Computed values

Within PBE0-D3(BJ)//ωB97X-D3(BJ), ZrH2⁻ formation by electron attachment to gas-phase Zr(O)H2 with loss of a neutral oxygen atom (remark: not checked against measurements) is found to have a 0 K thermochemical limit for the reaction of 7.07 eV.